DFT results

pristine Ru(0001), reaction Ru(tmm)(CO)3 → Ru(tmm)(CO)2* + CO* (Ru(tmm)(CO)3 = tricarbonyl(trimethylenemethane)ruthenium) at a full inhibitor layer of (dimethylamino)dimethyl(octyl)silane (bound by SiMe2(nOct)(NMe2) → SiC12H28N* + ½ H2; 1.9 per nm²), less one molecule per cell,, supercell area of 1.57 nm² | rev-vdW-DF2//r²SCAN+rVV10 (remark: not checked against measurements; from a constrained structure, not a true saddle; the reference layer relaxed to a lower form; the top may be a constrained point on the way into the layer) | E<sub>TS</sub> relative to the separated reactants: -0.10 eV | E<sub>TS</sub>(inhibited) − E<sub>TS</sub>(uninhibited), each at its best site: 3.23 eV
amorphous HfO<sub>2</sub> with 6.7 OH/nm², reaction Hf(NMe2)4 → HfC8H24N4(H)* (in which the surface's O-H bond parts, with what it took from the surface in brackets; Hf(NMe2)4 = tetrakis(dimethylamido)hafnium) at a full inhibitor layer of phenylphosphonic acid (bound by PhPO3H2 + OH* → PC6H5O3* + H* + H2O; 3.3 per nm²), supercell area of 1.19 nm² | r²SCAN+rVV10 (remark: not checked against measurements; one patch of a glass that a learned potential made) | E<sub>TS</sub> relative to the separated reactants: 0.19 eV | transition-state energy relative to the adsorbed state: 1.21 eV | ΔE, separated reactants → adsorbed products: -0.49 eV